NiBaF<sub>4</sub> (No. 36) was studied in Boltzmann equation in r2SCAN+U, where its proportion of κ<sub>lat</sub> due to intermode phonon tunnelling at 300 K (Boltzmann transport, r²SCAN+U) equals 24.26 % and its average frequency-normalised phonon broadening at 300 K from r2SCAN+U Boltzmann transport calculations equals 6.84 %.
Within Boltzmann equation in r2SCAN+U, VGdO<sub>4</sub> (No. 141) is found to have a proportion of κ<sub>lat</sub> due to intermode phonon tunnelling at 300 K (Boltzmann transport, r²SCAN+U) of 4.37 % and a mean relative phonon linewidth at 300 K (r2SCAN+U) of 2.0 %.
Zn<sub>3</sub>Ni<sub>3</sub>As<sub>4</sub>O<sub>16</sub> (No. 14) was studied in Boltzmann equation in r2SCAN+U, where its proportion of κ<sub>lat</sub> due to intermode phonon tunnelling at 300 K (Boltzmann transport, r²SCAN+U) equals 28.36 % and its average frequency-normalised phonon broadening at 300 K from r2SCAN+U Boltzmann transport calculations equals 3.38 %.
Within Boltzmann equation in r2SCAN+U, U<sub>3</sub>O<sub>7</sub>F (No. 38) is found to have a proportion of κ<sub>lat</sub> due to intermode phonon tunnelling at 300 K (Boltzmann transport, r²SCAN+U) of 7.35 % and a mean relative phonon linewidth at 300 K (r2SCAN+U) of 3.3 %.
Within Boltzmann equation in r2SCAN+U, UCr<sub>2</sub>O<sub>6</sub> (No. 162) is found to have a proportion of κ<sub>lat</sub> due to intermode phonon tunnelling at 300 K (Boltzmann transport, r²SCAN+U) of 0.92 % and an average frequency-normalised phonon broadening at 300 K from r2SCAN+U Boltzmann transport calculations of 0.68 %.
Within Boltzmann equation in r2SCAN+U, SnCr<sub>2</sub>TeO<sub>8</sub> (No. 65) is found to have a proportion of κ<sub>lat</sub> due to intermode phonon tunnelling at 300 K (Boltzmann transport, r²SCAN+U) of 1.00 % and an average frequency-normalised phonon broadening at 300 K from r2SCAN+U Boltzmann transport calculations of 0.60 %.
WLuO<sub>4</sub> (No. 13) was studied in Boltzmann equation in r2SCAN+U, where its proportion of κ<sub>lat</sub> due to intermode phonon tunnelling at 300 K (Boltzmann transport, r²SCAN+U) equals 4.52 % and its average frequency-normalised phonon broadening at 300 K from r2SCAN+U Boltzmann transport calculations equals 2.08 %.
Within Boltzmann equation in r2SCAN+U, Ni4TiGeO8 (F-43m) is found to have a proportion of κ<sub>lat</sub> due to intermode phonon tunnelling at 300 K (Boltzmann transport, r²SCAN+U) of 2.00 % and an average frequency-normalised phonon broadening at 300 K from r2SCAN+U Boltzmann transport calculations of 1.10 %.